ordered MgGeP₁.₅Sb₀.₅ (C2) by PET-OMat-S+D3(BJ) (machine-learned potential) => incompressibility 60 GPa
ordered Ti₃Te₀.₅Se₁.₅ (Amm2) by rVV10 (remark: without LO-TO splitting) => top zone-centre optical mode 315 cm^-1
CoCu₈ (I4/mmm) by r2SCAN (remark: without LO-TO splitting) => top zone-centre optical mode 241 cm^-1
MnFe₂Co₃ (P4/mmm) by HSE06 => lowest zone-centre optic mode frequency (negative when imaginary) 152.9 cm^-1
CdIrF₆ (R3̄) by SCAN+rVV10 => density of states N(E) averaged over approximately E_F ± 0.2 eV 0.599 states/eV per atom, spin polarization near the Fermi level -99.90 %, max. atomic spin moment m_s 0.721 μ_B
CH₅NO₂ (Pc), at 2 GPa by DD-RSH-CAM => calculated energy gap 9.4 eV
ScAgGaSn (Pmmm) by PBEsol => density of states N(E) averaged over approximately E_F ± 0.2 eV 0.370 states/eV per atom, Fermi velocity averaged over the Fermi surface 7.199 10⁵ m/s, polycrystalline shear modulus in the Voigt-Reuss-Hill approximation 40.33 GPa, isotropic Young's modulus in the Voigt–Reuss–Hill (VRH) scheme 104.8 GPa, direction-averaged ω_p 5.576 eV, direction-averaged resistivity scaling figure of merit (ρ_0λ) 13.02 10⁻¹⁶ Ω m²
Sn₃TeSe₅ (R3) by rVV10 => max. Γ phonon freq. (computed cell) 206.2 cm^-1, E_mix (ref. SnSe₂ and SnTe₂, both P3̄m1) 15.45 meV/atom
ZrTiSi (I4/mmm) by r2SCAN => volume per atom 18 Å^3/atom
Mo5Ru3 (Cmmm) by PET-OMat-S (machine-learned potential) => volume per atom 15 Å^3/atom
TaRuRhGa (F4̄3m), keeping the ZrRuRhGa lattice by r2SCAN => density of states N(E) averaged over approximately E_F ± 0.2 eV 0.952 states/eV per atom, Fermi velocity averaged over the Fermi surface 2.341 10⁵ m/s
HgPb₃STe₃ (R3m) by rev-vdW-DF2 => CBM effective mass 0.42 m₀
SrSbO₂Cl (Cmcm) by GAM => average electronic part of the relative permittivity 3.766, long-wavelength refractive index n_∞ averaged over polarisation directions 1.941
RuWCN (Pmn2₁) by PET-OMAD-S (machine-learned potential) => lowest zone-centre optic mode frequency (negative when imaginary) 128.1 cm^-1
ordered Hf₀.₂Zr₀.₈ (I4/m) by PBEsol => C33 125.3 GPa, C44 53.15 GPa, direction-averaged ω_p 5.979 eV, unscreened plasma energy in the basal plane 5.955 eV, free-carrier plasma energy in the c direction 6.026 eV, direction-averaged resistivity scaling figure of merit (ρ_0λ) 6.626 10⁻¹⁶ Ω m²
LuRu (Pm3̄m) by rev-vdW-DF2 => formation energy -0.4 eV/atom